Computed values

| Crystal | Space group | System | Method | Remark | Result |
|---|---|---|---|---|---|
| KPO3 | P21/c | S_O defect, Wyck. 4e, frac. coords [0.27, 0.55, 0.03] | r2SCAN with HSE06 band edges | further charges may be stable | emission width at 300 K (electron capture at charge +2) 1.13 eV |
| tetragonal SiS2 | I-42d | Al_Si defect | r2SCAN with HSE06 band edges | further charges may be stable | emission width at 300 K (electron capture at charge 0) 0.41 eV |
| LiTaF6 | R-3 | v_Li defect | r2SCAN with HSE06 band edges | - | emission width at 300 K (electron capture at charge 0) 1.00 eV |
| LiAg2PS4 | I-42m | v_S defect | r2SCAN with HSE06 band edges | - | emission width at 300 K (electron capture at charge +1) 0.48 eV |
| Cs2ZrF6 | P-3m1 | Cr on Zr's site | r2SCAN with HSE06 band edges | - | emission width at 300 K (hole capture at charge -1) 0.73 eV |
| Ba2BiInS5 | Cmc21 | Sn_Bi defect | r2SCAN+rVV10 with HSE06 band edges | further charges may be stable | emission width at 300 K (hole capture at charge -1) 0.42 eV |
| Ca2LaNbO6 | R3 | v_O defect, 9b position, fractional coordinates 0.07, 0.67, 0.28 | r2SCAN with HSE06 band edges | further charges may be stable | emission width at 300 K (hole capture at charge +1) 0.66 eV |
| Sr2ZrO4 | Pbam | v_Sr defect | r2SCAN with HSE06 band edges | - | emission width at 300 K (electron capture at charge -1) 0.69 eV |
| cubic Y2O3 | - | Li_Y defect, on the 8a site, fractional coordinates 0, 0, 0 | DD-RSH-CAM | - | emission width at 300 K (electron capture at charge -1) 0.72 eV |
| spinel Y2MgS4 | Fd-3m | S vacancy | r2SCAN with HSE06 band edges | further charges may be stable | emission width at 300 K (hole capture at charge +1) 0.52 eV |
| 2H-MoS2 | P63/mmc | Ru on Mo's site | DFT-HSE06 | - | emission width at 300 K (electron capture at charge +1) 0.24 eV |
| Mg5(BO3)3F | Pnma | Cl_O defect, 8d site (0.01, 0.14, 0.81) | r2SCAN with HSE06 band edges | - | emission width at 300 K (hole capture at charge -1) 1.13 eV |
| La3YO6 | R-3 | Zr on Y's site, site 3a at 0 0 0 | r2SCAN with HSE06 band edges | further charges may be stable | emission width at 300 K (hole capture at charge 0) 0.62 eV |
| Ca3AsCl3 | Pm-3m | C_As defect | r2SCAN+rVV10 with HSE06 band edges | - | emission width at 300 K (electron capture at charge 0) 0.46 eV |
| α-Si3N4 | P31c | Cr on Si's site, site 6c at 0.08 0.51 0 | r2SCAN with HSE06 band edges | - | emission width at 300 K (hole capture at charge -1) 0.67 eV |
| α-BiTaO4 | - | v_O defect, Wyck. 8e, frac. coords [0.14, 0.7, 0.01] | r2SCAN with HSE06 band edges | further charges may be stable | emission width at 300 K (hole capture at charge -2) 0.58 eV |
| monoclinic AlNbO4 | - | H_i defect | r2SCAN with HSE06 band edges | - | emission width at 300 K (hole capture at charge 0) 0.69 eV |
| Zn2SnO4 | P4122 | interstitial O | r2SCAN with HSE06 band edges | further charges may be stable | emission width at 300 K (electron capture at charge +1) 0.55 eV |
| K6Si2O7 | P21/c | Al on Si's site | r2SCAN with HSE06 band edges | further charges may be stable | emission width at 300 K (electron capture at charge 0) 0.67 eV |
| CaZnO2 | Pna21 | Li_Zn defect | r2SCAN with HSE06 band edges | - | emission width at 300 K (electron capture at charge 0) 0.56 eV |
| Na3Sn2ClF6 | R-3c | v_Na defect, crystallographic site 12c, frac. coords. [0, 0, 0.18] | r2SCAN with HSE06 band edges | - | emission width at 300 K (electron capture at charge 0) 0.75 eV |
| ferroelectric orthorhombic HfO2 | - | v_O defect, on the 4a site, fractional coordinates 0.13, 0.43, 0.36 | DFT-HSE06 | - | emission width at 300 K (hole capture at charge +1) 0.67 eV |
| θ-Al2O3 | C2/m | Mg on Al's site, site 4i at 0.34 0 0.18 | DFT-HSE06 | further charges may be stable | emission width at 300 K (electron capture at charge 0) 0.78 eV |
| Sr2ZnS3 | Pnma | Sr_Zn defect | r2SCAN with HSE06 band edges | - | emission width at 300 K (electron capture at charge +1) 0.54 eV |